Simulation summary

the Bethe-Salpeter equation for an X-ray absorption spectrum (on r2SCAN's bands) gives CsLi$_{2}$P [Pmmn, no. 59] a BSE absorption cross-section at the first P K-edge peak of 0.29 Mb. the Bethe-Salpeter equation for an X-ray absorption spectrum (on r2SCAN's bands) gives Li$_{3}$Bi$_{5}$(PO$_{4}$)$_{6}$ [P1, no. 1] (remark: at one of P's 6 sites) a BSE absorption cross-section at the first P K-edge peak of 0.31 Mb. the Bethe-Salpeter equation for an X-ray absorption spectrum (on r2SCAN's bands) gives chalcopyrite cadmium tin phosphide [I-42d, no. 122] a BSE absorption cross-section at the first P K-edge peak of 0.23 Mb. the Bethe-Salpeter equation for an X-ray absorption spectrum (on r2SCAN's bands) gives Cd$_{2}$PCl$_{2}$ [P2$_{1}$/c, no. 14] a BSE absorption cross-section at the first P K-edge peak of 0.41 Mb. the Bethe-Salpeter equation for an X-ray absorption spectrum (on r2SCAN's bands) predicts that AgCu2PS4 [Pmn21] has a BSE absorption cross-section at the first P K-edge peak of 0.99 Mb. the Bethe-Salpeter equation for an X-ray absorption spectrum (on r2SCAN's bands) predicts that P [C2/m] (remark: at one of P's 3 sites) has a BSE absorption cross-section at the first P K-edge peak of 0.76 Mb.